Computed values

crystal	symmetry	functional	atomic volume [A^3/atom]
orthorhombic La3Pt2Sn3	Cmcm	DFT (PBE)	26.5
triclinic C2P8S8	P-1	r2SCAN+D4	22.6
LiCuRe2O8	F-43m	r2SCAN meta-GGA	13.4
triclinic Mg2NiF7	P-1	r2SCAN+U	11.0